Computed values

* HCOOH(ads) → CHOH(ads) + O(ads) on Ru(101̄5) with 2.2 nm⁻² of preadsorbed trimethylenemethane, 1.35 nm² cell, tmm: trimethylenemethane: r2SCAN+rVV10//rev-vdW-DF2 (remark: the same calculation in rev-vdW-DF2 missed its lab check on clean surfaces' barriers; the layer has a lower arrangement that the search missed; counts from the reactant's rearranged layer; the search may have missed a lower arrangement of the layer; any barrier to entering the layer is left out) energy of the transition state relative to the gas-phase reactant -0.65 eV
* reaction Sc(acac)3* → Sc(CH3C(O)CHC(CH2)O)(acac)2* + H* on Al/Sc-terminated Al3Sc(111) precovered with 1.5 acac per nm², 2.03 nm² cell, acac: acetylacetonate: RPBE//rev-vdW-DF2 (remark: the barrier may be too high, as the path starts above the reactants' lowest state; the layer rearranges into a higher form than its reference, and a lower one may exist) energy of the transition state relative to the gas-phase reactant 2.87 eV
* the reaction Hf(N(CH3)2)3(Cp)* → Hf(cyclo[CCHCHCHCH])(N(CH3)2)3* + H* on Si-terminated HfSi(210) (axes b < c < a): RPBE//rev-vdW-DF2 energy of the transition state relative to the gas-phase reactant 1.69 eV
* the reaction SiH2Cl2* → SiHCl2* + H* on Si-terminated C54-TiSi2(111) precovered with 10.3 CH3 per nm², 1.36 nm² cell: rev-vdW-DF2 (remark: this method missed its lab check on clean surfaces' barriers; the layer has a lower arrangement that the search missed; the surface itself rearranges; counts from the reactant's rearranged layer; may include a further rebuilding of the surface; the barrier may be too low, as DFT didn't follow the whole path) energy of the transition state relative to the gas-phase reactant 1.48 eV
* the reaction Rh(acac)3* → Rh(acac)2* + acac* on Rh(211) precovered with 1.1 acac per nm², 1.78 nm² cell, acac: acetylacetonate: r2SCAN+rVV10//rev-vdW-DF2 (remark: the same calculation in rev-vdW-DF2 missed its lab check on clean surfaces' barriers; any barrier to entering the layer is left out; DFT didn't follow the whole path; the slab's lower magnetic state isn't used) energy of the transition state relative to the gas-phase reactant -1.93 eV
* reaction Co(iPr-amd)2* → Co(CH3CH(CH3)NC(CH3)NC(CH3)CH3)(iPr-amd)* + H* on Co/Si-terminated CoSi(100) precovered with 2.6 CH3 per nm², 1.56 nm² cell, iPr-amd: N,N'-diisopropylacetamidinate: rev-vdW-DF2 (remark: this method missed its lab check on clean surfaces' barriers; the barrier may be far too high, as the path may not begin at the reactant's lowest pose) energy of the transition state relative to the gas-phase reactant -2.29 eV
* RhCl₃* → RhCl₂* + Cl* on H-precovered Al/Rh-terminated RhAl(110) (11.9 H/nm²), cell cross-section 1.01 nm^2: rev-vdW-DF2 (remark: this method missed its lab check on clean surfaces' barriers; any barrier to entering the layer is left out) energy of the transition state relative to the gas-phase reactant -4.03 eV
* breakdown of Co(CO)₃(NO) already adsorbed on Co/Si-terminated CoSi₂(110) into Co(CO)₂(NO)* and CO*: r2SCAN+rVV10//rev-vdW-DF2 (remark: the same calculation in rev-vdW-DF2 missed its lab check; the barrier may be far too high, as the path may not begin at the reactant's lowest pose; it probably has a faster way to split; the saddle is mainly another motion than the bond's breaking) energy of the transition state relative to the gas-phase reactant -2.24 eV